First-principles data

1. gaseous W(CO)5(thf)⁺, doublet, cation of: pentacarbonyl(tetrahydrofuran)tungsten: ωB97X-D3(BJ) maximum C–W–O valence angle 180 deg